First-principles data

Within ωB97M-V//r2SCAN+rVV10, bis(ethylcyclopentadienyl)ruthenium adsorbed on a full inhibitor layer of acetylacetone (enol) (bound by Hacac → C5H7O2* + H*; 0.7 per nm²) on a-SiO2 (4.1 OH/nm²) (A = 1.45 nm² per cell) (remark: not checked against measurements; one patch of a glass that a learned potential made; the slab has a lower form) is found to have a molecular adsorption energy (negative if bound) of -1.12 eV.

Within r2SCAN+rVV10//rev-vdW-DF2, the reaction Ru(cyclo[C(CH2CH3)CCHCHCH])(EtCp)* → Ru(EtCp)* + cyclo[C(CH2CH3)CCHCHCH]* on Ru(10-15) (remark: the same calculation in rev-vdW-DF2 missed its lab check; the barrier may be too low, as DFT didn't follow the whole path) is found to have an activation barrier from the adsorbed reactant of 1.05 eV.

the loss of one Br atom from adsorbed MoO2Br2 to the Mo(110) surface, leaving MoO2Br* and Br*, at a NH precoverage of 7.1 per nm² (in-plane cell area 1.12 nm²) was studied in harmonic transition-state theory on rev-vdW-DF2 (remark: this method missed its lab check on clean surfaces' barriers; the layer has a lower arrangement that the search missed; the layer rearranges into a higher form than its reference, and a lower one may exist; the search may have missed a lower arrangement of the layer; may be too fast, as any rise to the separated fragments isn't counted), where its log10 of the reaction probability per collision from the gas (300 °C, if the layer doesn't block it) equals 0.0.

the splitting of surface-bound NH2 into surface-bound NH and one hydrogen adatom on the molybdenum/silicon-terminated (110) face of tetragonal MoSi2 was studied in RPBE//rev-vdW-DF2 (remark: not checked against measurements), where its reaction energy (each species adsorbed separately) equals -0.12 eV.

the yttrium–silver neutral-atom pair in isolation (head-on impact, CM-frame energies, lowest electronic state obtained) was studied in scalar-relativistic PBE0 (remark: not checked against measurements), where its distance of closest approach (at 1 eV) equals 2.090 Å, its distance of closest approach (at 3 eV) equals 1.942 Å, its distance of closest approach (at 10 eV) equals 1.693 Å, its distance of closest approach (at 30 eV) equals 1.434 Å, its distance of closest approach (at 100 eV) equals 1.153 Å and its distance of closest approach (at 300 eV) equals 0.917 Å.

Within HSE06-D3//r2SCAN+rVV10, ZnEt2 adsorbed on bare InP(110) (coverage 0.68 per nm², intact) (remark: the same calculation in r2SCAN+rVV10 missed its lab check) is found to have an adsorption energy (negative if bound) of -1.28 eV.

Within LDA, polar orthorhombic HfO2 (space group Pca2₁) ((001)-oriented film under +1% epitaxial (biaxial) strain, coherent polarization switching through the tetragonal phase) (remark: the same calculation in r2SCAN+rVV10 missed its lab check; real films switch at far lower fields) is found to have an intrinsic coercive field from the path's steepest slope (forward) of 18.3 MV/cm and an intrinsic coercive field from the path's steepest slope (backward) of 18.2 MV/cm.

Within LAK on r2SCAN geometries, an O atom (bonded to 2 In and 1 Ga at 1.82 to 2.09 Å) in amorphous InGaZnO4 (cooled at 270 K/ps) (defect-free, quenched sample 8) (remark: such values missed their lab check; a learned potential made the glass) is found to have a quadrupole coupling C_Q of ¹⁷O of 5.35 MHz.

α-Al2O3(0001) (initially bare) at a coverage of 5.1 HCl/nm² (surface area of 1.37 nm² per cell) was studied in r2SCAN+rVV10 (remark: from a provisional projection), where its mean ICOHP of the intact back bonds to O before the modification (surface Al bonded to 1 Cl of the added atoms) equals -6.94 eV and its mean ICOHP of the intact back bonds to O after the modification (surface Al bonded to 1 Cl of the added atoms) equals -5.67 eV.

lutetium-doped Hf0.5Zr0.5O2 in the polar Pca2_1 phase, Lu on 6.25% of cation sites with compensating V_O on 1.56% of O sites (fully relaxed, one Hf15Zr15Lu2O63 SQS, lowest unconstrained polarization switching pathway found for 32 f.u.) was studied in r2SCAN+rVV10 (remark: not checked against measurements), where its switching barrier equals 41.3 meV per formula unit.

Hf-substitutional Ta in freestanding ML 1T-HfSe2 was studied in rev-vdW-DF2 (remark: such values missed their lab check), where its transition level above valence band (+1/0) equals 0.28 eV, its transition level below conduction band (+1/0) equals 0.29 eV, its transition level relative to the vacuum level (+1/0) equals -5.42 eV, its transition level above valence band (0/-1) equals 0.62 eV, its transition level below conduction band (0/-1) equals -0.05 eV and its transition level relative to the vacuum level (0/-1) equals -5.07 eV.

Within optB88-vdW on rev-vdW-DF2 geometries, an ordered monolayer of the alkyne C10H18 (Si-H* + R-C≡CH → Si-CH=CHR*, R = octyl) on hydrogen-terminated silicon (100) 2×1 surface with one hydrogen atom on every dimer atom (grafting density 3.38 molecules/nm², 2 per simulation cell) (remark: this kind of calculation missed its lab check; such changes were mostly too negative) is found to have a change in work function on coating (the step in the vacuum level, with no band bending) of -0.90 eV.

an O vacancy with added H near the interface of amorphous HfO2 on amorphous InGaZnO4 (1.0 Å into the amorphous InGaZnO4 from interface 1) was studied in r2SCAN (remark: one site in one model; includes a wider rearrangement of the stack; a lower structure may be missing; the passivant doesn't stay bonded at the defect; not checked against measurements), where its binding energy (positive if bound) relative to a free H atom (charge +2 before and after) equals 1.54 eV, its binding energy (positive if bound) relative to a free H atom (Fermi level at the VBM of amorphous InGaZnO4) equals 4.88 eV, its binding energy (positive if bound) relative to a free H atom (Fermi level at mid-gap of amorphous InGaZnO4) equals 4.13 eV and its binding energy (positive if bound) relative to a free H atom (Fermi level at the CBM of amorphous InGaZnO4) equals 3.37 eV.

The Sb_Zr defect in monoclinic ZrO2 (charge 0, spin 1/2, about C1 symmetry, nucleus: O with 3 Zr at 2.16 to 2.28 Å and 1 Sb at 2.23 Å, 2.23 Å from the atom with the most spin) was studied in r2SCAN on HSE06 geometries (remark: this charge is never the stable one), where its quadrupole coupling eQVzz/h of ¹⁷O equals -2.33 MHz and its net spin on the atom (in its Voronoi cell) equals 0.092 electrons.

the P21/c monoclinic phase of Hf0.5Zr0.5O2 with Sr dopants at 6.25% of cation sites and charge-neutralizing O vacancies at 3.12% of sites (in-plane lattice fixed to the polar phase's (111) plane at 0% biaxial strain, most stable orientation of this phase, one Hf15Zr15Sr2O62 special quasirandom structure) was studied in HSE06 on r2SCAN+rVV10 geometries (remark: not checked against measurements; the monoclinic phase is strongly distorted), where its calculated band gap (counting any defect levels) equals 5.20 eV.

interstitial N at the coincidence interface of B20 CoSi(001) with Ti(0001) (solute coverage 1 atom per 1.15 nm², 6:15 coincidence cell, 0° rotation, Ti strained 3.4% and -0.5%) was studied in r2SCAN (remark: not checked against measurements; an idealized interface, with no sites tried inside the Ti; the partner has distorted; the host has moments that may be an artifact; the interface was relaxed in a higher electronic state; the conductor would break within itself first), where its free-surface segregation energy from an interstitial site in bulk CoSi (negative if bound) (solute on the CoSi fracture surface) equals -3.16 eV.